According to HSE06+SOC, electrons as charge carriers in cesium aluminum sulfate (CsAl(SO4)2) in P-3m1, trigonal has a maximum power factor per unit relaxation time (PF/τ) at 300 K of 3.0 ×10¹⁰ W/(m K² s), a maximum power factor per unit relaxation time (PF/τ) at 600 K of 8.3 ×10¹⁰ W/(m K² s) and a maximum power factor per unit relaxation time (PF/τ) at 900 K of 15 ×10¹⁰ W/(m K² s).

According to HSE06+SOC, electrons as charge carriers in La4NiO8 in Cmmm, orthorhombic has a maximum power factor per unit relaxation time (PF/τ) at 300 K of 9.4 ×10¹⁰ W/(m K² s), a maximum power factor per unit relaxation time (PF/τ) at 600 K of 14 ×10¹⁰ W/(m K² s) and a maximum power factor per unit relaxation time (PF/τ) at 900 K of 14 ×10¹⁰ W/(m K² s).